Task: estimate the MACE-MPA-0 (machine-learned potential) result for GeYSbS₄ [I4̄m2].
Answer: lowest optical phonon at the zone centre (negative if imaginary) -177.8 cm⁻¹

Q: What does DFT (PBEsol) give for ZrO2 [P42/nmc] (at 7.5 GPa)?
A: The lowest optical phonon at the zone centre (negative if imaginary) is 148.7 cm⁻¹, the mean electronic relative permittivity is 5.639, the long-wavelength refractive index (mean over directions) is 2.375 and the birefringence (extraordinary less ordinary index) is -0.096.
Experiment gives ZrO2 (baddeleyite, P21/c) at ambient pressure a size of the birefringence of 0.07 (greatest minus least index). Experiment gives ZrO2 (tetragonal, P42/nmc) a refractive index of 2.05 (film, visible region, approximate). Experiment gives ZrO2 (tetragonal, P42/nmc) at ambient pressure an electronic permittivity of 4.9 (average over directions).

Task: estimate the DFT (PBEsol) result for LaAgO2 [R-3m] (+2% uniaxial strain along [0001], other dimensions held).
Answer: lowest optical phonon at the zone centre (negative if imaginary) 86.39 cm⁻¹

Q: What does PBE+D3(BJ) give for WAs₂ [I4/mmm]?
A: The lowest optical phonon at the zone centre (negative if imaginary) is 139.4 cm⁻¹.

Task: estimate the PET-MAD-S 1.6 (machine-learned potential) result for W₃MoO₁₂ [P4mm].
Answer: lowest optical phonon at the zone centre (negative if imaginary) -178.3 cm⁻¹

Task: estimate the DFT (PBEsol) result for SiGe [R3m] (+1% biaxial strain in the (0001) plane).
Answer: lowest optical phonon at the zone centre (negative if imaginary) 84.77 cm⁻¹

Q: What does MACE-MPA-0 (machine-learned potential) give for TaMo2Co8Ni [Pmm2]?
A: The lowest optical phonon at the zone centre (negative if imaginary) is 95.84 cm⁻¹.

Q: What does DFT (r2SCAN) give for Cd2HgTe3 [I-4m2] (-0.8% biaxial strain in the (001) plane)?
A: The lowest optical phonon at the zone centre (negative if imaginary) is 23.49 cm⁻¹.